According to DFT-r2SCAN, tetragonal CaSnS2 (P4/mmm) (under biaxial strain of -3% in the (001) plane) has a V/N of 23 Å³ per atom.
At the DFT-PBEsol level, orthorhombic ScCo2CSi (Fmm2) shows a V/N of 11 Å³ per atom.
According to SOGGA, monoclinic Hg3ZnSeTe3 (Cm) has a V/N of 31 Å³ per atom.
According to r2SCAN+D3(BJ), orthorhombic Ba4SiGeO8 (Pmn2_1) (16 GPa) has a V/N of 14 Å³ per atom.